Computed values

1. amorphous HfO2 with 6.7 OH per 100 Å² of surface, reaction Hf(NEtMe)4 → HfC12H32N4(H)* (in which the surface's O-H bond parts, with what it took from the surface in brackets; Hf(NEtMe)4 = tetrakis(ethylmethylamido)hafnium) at a full inhibitor layer of bis(dimethylamino)dimethylsilane (bound by SiMe2(NMe2)2 + H* → SiC4H12N* + C2H7N; 1.7 per nm²), at a gas pressure of 10 Pa, in a 1.19 nm² simulation cell: transition-state theory on ωB97M-V//r2SCAN+rVV10 (remark: not checked against measurements; one patch of a glass that a learned potential made; with estimated vibrations) log10 of the rate constant of the reaction from the adsorbed state in s⁻¹ (250 °C) 6.8, log10 of the forward rate per site in s⁻¹, ignoring the reverse reaction (250 °C) 0.6